{"formula": "Ca₅LaAg₄Ga₂", "sg": "Cmmm", "case": "close pair", "xc": "HISS", "remark": "doubtful: it includes the strain energy of another functional's geometry", "defect–defect interaction energy (negative if attractive) [eV]": -0.094}
{"formula": "Mn₇FeAl₈", "sg": "I4/mmm", "case": "close pair", "xc": "GGA-PBEsol", "remark": "doubtful: the cells may differ in a second way, such as a distortion that only some of them made, so their differences needn't come from the stated change", "defect–defect interaction energy (negative if attractive) [eV]": -0.026}
{"formula": "WSi₇GeC₇", "sg": "Cm", "case": "far pair", "xc": "r²SCAN+SOC", "remark": "doubtful: it includes the strain energy of another functional's geometry", "defect–defect interaction energy (negative if attractive) [eV]": -1.155}
{"formula": "Ca₄Ta₄SO₁₃", "sg": "Pmma", "case": "far pair", "xc": "MACE-MPA-0 (machine-learned potential)", "defect–defect interaction energy (negative if attractive) [eV]": 0.246}
{"formula": "Nb₃Mo₉S₆As₂Se₁₆", "sg": "Cm", "case": "far pair", "xc": "MACE-MPA-0 (machine-learned potential)", "remark": "doubtful: it includes the strain energy of another functional's geometry", "defect–defect interaction energy (negative if attractive) [eV]": 0.077}
{"formula": "Fr₅RbH₂Cl₄", "sg": "P3m1", "case": "far pair", "xc": "PET-MAD-S 1.6 (machine-learned potential)", "defect–defect interaction energy (negative if attractive) [eV]": 0.098}
{"formula": "Si6Ge5S", "sg": "P3m1", "case": "far pair", "xc": "LDA", "remark": "doubtful: it includes the strain energy of another functional's geometry", "defect–defect interaction energy (negative if attractive) [eV]": 0.122}
{"formula": "Mg5NiRh5P", "sg": "C2/m", "case": "middle pair", "xc": "mBEEF", "remark": "doubtful: it includes the strain energy of another functional's geometry", "defect–defect interaction energy (negative if attractive) [eV]": 0.005}
{"formula": "Pt₅Se₇STe₂", "sg": "P1", "case": "middle pair", "xc": "HSE06+D3(BJ)", "remark": "doubtful: it includes the strain energy of another functional's geometry", "defect–defect interaction energy (negative if attractive) [eV]": 0.007}
{"formula": "Ta₂Nb₅MoAsP₇", "sg": "Cm", "case": "middle pair", "xc": "GGA-PBEsol", "remark": "doubtful", "defect–defect interaction energy (negative if attractive) [eV]": -0.002}
{"formula": "Ta8CuN9", "sg": "R3m", "case": "middle pair", "xc": "HISS", "remark": "doubtful: it includes the strain energy of another functional's geometry", "defect–defect interaction energy (negative if attractive) [eV]": 0.426}
{"formula": "Y₄IrSi₇", "sg": "Cmcm", "case": "far pair", "xc": "r²SCAN+rVV10", "remark": "doubtful: it includes the strain energy of another functional's geometry", "defect–defect interaction energy (negative if attractive) [eV]": 0.802}
{"formula": "Zr10Ti2PdIn3", "sg": "Pmm2", "case": "far pair", "xc": "HSEsol", "remark": "doubtful: it includes the strain energy of another functional's geometry", "defect–defect interaction energy (negative if attractive) [eV]": -0.092}
{"formula": "Pb4O7Br", "sg": "Imm2", "case": "close pair", "xc": "r²SCAN", "remark": "doubtful", "defect–defect interaction energy (negative if attractive) [eV]": 0.936}
{"formula": "In₆Al₅GeP₁₀Sb₂", "sg": "P3m1", "case": "middle pair", "xc": "PET-MAD-S 1.6 (machine-learned potential)", "defect–defect interaction energy (negative if attractive) [eV]": 0.151}
{"formula": "TlPb₅Sn₂S₄Se₄", "sg": "P1", "case": "middle pair", "xc": "PET-OMat-S (machine-learned potential)", "defect–defect interaction energy (negative if attractive) [eV]": 0.354}